{"formula": "orthorhombic Cs3KHf2O6", "sg": "Pmc2_1", "xc": "DD-r2SCANH with spin-orbit coupling", "excess of the least direct gap over the band gap by DD-r2SCANH [eV]": 0.00}
{"formula": "monoclinic ThZrSe6", "sg": "Pm", "xc": "DD-r2SCANH with spin-orbit coupling", "excess of the least direct gap over the band gap by DD-r2SCANH [eV]": 0.14}
{"formula": "tetragonal Mg2ZnF6", "sg": "P4_2/mnm", "xc": "DD-r2SCANH with spin-orbit coupling", "excess of the least direct gap over the band gap by DD-r2SCANH [eV]": 0.25}
{"formula": "orthorhombic copper(I) dicyanamide", "sg": "Cmcm", "xc": "DD-r2SCANH with spin-orbit coupling", "excess of the least direct gap over the band gap by DD-r2SCANH [eV]": 0.16}
{"formula": "rhombohedral NaBaTiTaO6", "sg": "R3m", "xc": "DD-r2SCANH with spin-orbit coupling", "excess of the least direct gap over the band gap by DD-r2SCANH [eV]": 0.00}
{"formula": "tetragonal SiB4O8", "sg": "P4_322", "xc": "DD-r2SCANH", "excess of the least direct gap over the band gap by DD-r2SCANH [eV]": 0.09}
{"formula": "tetragonal Zr3TiO8", "sg": "I-42m", "xc": "DD-r2SCANH with spin-orbit coupling", "excess of the least direct gap over the band gap by DD-r2SCANH [eV]": 0.10}
{"formula": "orthorhombic cesium zirconate", "sg": "Cmcm", "xc": "DD-r2SCANH with spin-orbit coupling", "excess of the least direct gap over the band gap by DD-r2SCANH [eV]": 0.00}
{"formula": "rhombohedral Mg5Sn3(CN2)2N6", "sg": "R-3m", "xc": "DD-r2SCANH with spin-orbit coupling", "excess of the least direct gap over the band gap by DD-r2SCANH [eV]": 0.02}
{"formula": "SrGeO3", "sg": "Pm-3m", "xc": "DD-r2SCANH with spin-orbit coupling", "excess of the least direct gap over the band gap by DD-r2SCANH [eV]": 0.69}